formula & space group & system & theory & result \\
\hline
ordered In0.25Al0.75P & P-43m & - & r2SCAN & P quadrupolar asymmetry parameter η_Q 0.00 \\
C6H18SSi2 & C2/c & - & r2SCAN+rVV10 shifted to the HSE06 gap & principal refractive index at 589 nm (axis nearly normal to the ab plane) 1.61; n (E ∥ b, λ = 589 nm) 1.64; index of refraction at 5° to the a-axis for a wavelength of 589 nm 1.68 \\
Na2ZnHf2Se6 & C2/m & - & r2SCAN+rVV10 & zinc 3d occupation number per atom 10; occupied Zn 3d band center relative to the valence band maximum -6.46 eV; hafnium 5d occupation number per atom 2.6; selenium 4p occupation number per atom 4.8; occupied Se 4p band center relative to the valence band maximum -2.27 eV \\
Y5Co5In & Cmcm & - & r2SCAN & DOS at the Fermi level 0.54 per eV per atom \\
Ba2CuWO6 & C2 & - & r2SCAN+U & formation energy -2.47 eV/atom \\
CsRbP3 & Fmmm & - & r2SCAN+rVV10 & principal EFG component V_zz at the Cs site 5.85 ×10²¹ V/m²; Cs quadrupolar asymmetry parameter η_Q 0.55; absolute value of eQV_zz/h at the cesium nucleus 0.485 MHz; highest-frequency Cs NQR line 0.101 MHz; principal EFG component V_zz at the Rb site 3.89 ×10²¹ V/m²; Rb quadrupolar asymmetry parameter η_Q 0.31 \\
K2MoOS3 & Pnma & - & r2SCAN+rVV10 & energy above hull (E_hull) 11 meV/atom; cohesive energy E_c 4.25 eV/atom; ρ 2.70 g/cm³ \\
Fe4Ni7Cu & P-1 & - & r2SCAN & principal EFG component V_zz at the Cu site 0.97 ×10²¹ V/m²; Cu quadrupolar asymmetry parameter η_Q 0.88; absolute value of eQV_zz/h at the copper nucleus 5.15 MHz; highest-frequency Cu NQR line 2.89 MHz \\
MgCu2In2 & P-3m1 & - & r2SCAN & Drude plasma frequency 5.81 eV; Fermi velocity v_F (rms) 11.6 ×10⁵ m/s; product of electrical resistivity ρ and carrier mean free path λ 17.3 ×10⁻¹⁶ Ω m²; lowest free-carrier plasma energy 5.60 eV; Drude plasma energy (maximum over directions) 6.21 eV; resistivity × MFP along the best axis 15.4 ×10⁻¹⁶ Ω m² \\
Ag3Al4 & R3m & - & r2SCAN & average Ag Bader charge -0.48 e; average Al Bader charge 0.36 e \\
BaPt2In9 & P6/mmm & - & r2SCAN & real part of the dielectric function at 633 nm -18; imaginary permittivity ε″ at 633 nm 26 \\
SrNi2Cu3 & P6/mmm & - & r2SCAN & reflectance at a wavelength of 450 nm 55 %; reflectance at a wavelength of 550 nm 48 %; reflectance at a wavelength of 633 nm 55 %; reflectance at a wavelength of 650 nm 57 % \\
LiLaNpO5 & C2/c & - & r2SCAN & magnitude of m_s(Np) with SOC 0.90 μB \\
In5Sn4Bi & P4/mmm & 119Sn Mössbauer spectrum & r2SCAN & site-averaged isomer shift δ_IS (CaSnO3 or SnO2 reference) 2.88 mm/s \\
C18H14BrN3O2S & P-1 & - & HSE06 & theoretical min. direct gap 3.16 eV; theoretical E_g (with SOC) 3.14 eV \\
FeSiP6 & C2/m & - & r2SCAN & optical absorption per unit volume of a small spherical particle in water between 400 and 700 nm 4.5 μm²/μm³; optical absorption per unit volume of a small spherical particle in water between 700 and 1350 nm 0.93 μm²/μm³ \\